First-principles data

DFT-r2SCAN predicts that monoclinic Y3Pd2Ge4 (C2/m) has a real dielectric function ε_1(633 nm) of 4.6 and an absorptive part ε_2 of the complex permittivity for 633 nm light of 18.